Simulation summary

orthorhombic Zr<sub>3</sub>HfO<sub>8</sub> (Pmm2) / r²SCAN / longest distance from O to its first shell of neighbours 2.619 Å
monoclinic MgZnO<sub>2</sub> (Cm), under uniaxial strain of -0.75% in the [100] direction / PBE / longest distance from O to its first shell of neighbours 2.022 Å / mean transverse strain 0.237 %
monoclinic InNbO<sub>2</sub>Te<sub>2</sub> (P2<sub>1</sub>), under uniaxial strain of +1% in the [001] direction / PBEsol / longest distance from O to its first shell of neighbours 1.967 Å / mean transverse strain -0.177 %
TiVP4O14 (P1), +1% biaxial strain in the (001) plane / PBE / longest distance from O to its first shell of neighbours 1.627 Å / strain normal to the (001) plane -1.049 %